Cu₃Ni₃Sn₂ in Pmm2, -0.5% isotropic strain within the (001) plane by TPSS → density of states within about 0.2 eV of the Fermi level 0.534 states/eV per atom